Computed values

shorted MIM capacitor with a wurtzite Al0.67Sc0.33N(0001) dielectric and Pt(111) electrodes, 8 cation planes thick, ordered alloy with zigzag chains of the rarer cation, fcc Pt strained to fit the film, abrupt single-domain model, polarized from bottom to top, with one added N atom in the top electrode, one per 55 Å², neutral cell, planes counted from the interface that the polarization points away from
functional: r2SCAN+rVV10
remark: not checked against measurements
defect-induced band shift in cation layer 1 with respect to the Fermi level: -0.02 eV
defect-induced band shift in cation layer 2 with respect to the Fermi level: -0.04 eV
defect-induced band shift in cation layer 3 with respect to the Fermi level: -0.07 eV
defect-induced band shift in cation layer 4 with respect to the Fermi level: -0.08 eV
defect-induced band shift in cation layer 5 with respect to the Fermi level: -0.10 eV
defect-induced band shift in cation layer 6 with respect to the Fermi level: -0.14 eV

bixbyite indium sesquioxide (Ia-3, #206), Sn_In-Zn_In, charge +1, spin 1/2, on the In site with 6 O at a mean 2.19 Å and the In site with 6 O at a mean 2.19 Å, about C1 symmetry, nucleus: In with 6 O at 2.15 to 2.27 Å, 2.27 Å from the atom with the most spin
functional: PBEsol on HSE06 geometries
remark: a lower, rearranged state exists
¹¹⁵In nuclear quadrupole coupling constant: 155 MHz
spin-up minus spin-down electron count in the atom's Voronoi cell: -0.004 electrons

OsSi (Pm-3m), free-standing 1.03 nm thick (100) film, 7 atomic layers, both faces Si-terminated
functional: RPBE on rescaled r2SCAN geometries
remark: functionals differ widely on its moments
max. site magnetic moment: 0.00 μ_B

OH-functionalized amorphous SiO2 (4.1 groups/nm²), reaction (O)2Zr(C5H5)(NMe2)* + H2O → (O)2Zr(C5H5)(OH)* + HNMe2 (co-reactant's ligand exchange; following O-H* + ZrCp(NMe2)3 → O-Zr(C5H5)(NMe2)2* + HNMe2 and then O-H* + O-Zr(C5H5)(NMe2)2* → (O)2Zr(C5H5)(NMe2)* + HNMe2; the grafted Zr is bonded to two O of the surface), 1.45 nm² cell
functional: r2SCAN+rVV10
remark: one patch of a glass that a learned potential made; the reference surface relaxed to a lower form
computed HOMO–LUMO gap of the thin slab before reaction (including surface states): 4.03 eV
computed band gap E_g of the thin slab with surface states at the transition-state geometry: 3.66 eV